When Y5Mo2O12 (C2/m) is calculated with DFT (r2SCAN), the particle elongation (Gibbs–Wulff construction) is 1.29, the particle flatness (Wulff model) is 1.21, the percentage of total facet area from the dominant form in the equilibrium morphology is 52 %, the Wulff-shape surface energy Σγ_hkl A_hkl/ΣA_hkl is 1.22 J/m², the formation energy ΔEf for a 5 nm crystallite is -3.216 eV/atom and the Wulff shape sphericity Ψ is 0.89.

We ran DFT (r2SCAN) on CuScSi (No. 189) and found that its particle elongation (Gibbs–Wulff construction) is 1.02, its particle flatness (Wulff model) is 1, its percentage of total facet area from the dominant form in the equilibrium morphology is 51 %, its Wulff-shape surface energy Σγ_hkl A_hkl/ΣA_hkl is 1.687 J/m², its formation energy ΔEf for a 5 nm crystallite is -0.491 eV/atom and its Wulff shape sphericity Ψ is 0.95.

When Ir₂NiF₉ (No. 150) is calculated with DFT (r2SCAN), the particle elongation (Gibbs–Wulff construction) is 1, the particle flatness (Wulff model) is 1.01, the percentage of total facet area from the dominant form in the equilibrium morphology is 64 %, the Wulff-shape surface energy Σγ_hkl A_hkl/ΣA_hkl is 0.55 J/m², the formation energy ΔEf for a 5 nm crystallite is -1.658 eV/atom and the Wulff shape sphericity Ψ is 0.90.

We ran r2SCAN+rVV10 on Cu2BeSiTe4 (I-42m) and found that its particle elongation (Gibbs–Wulff construction) is 1.06, its particle flatness (Wulff model) is 1, its percentage of total facet area from the dominant form in the equilibrium morphology is 47 %, its Wulff-shape surface energy Σγ_hkl A_hkl/ΣA_hkl is 0.552 J/m², its formation energy ΔEf for a 5 nm crystallite is -0.058 eV/atom and its Wulff shape sphericity Ψ is 0.95.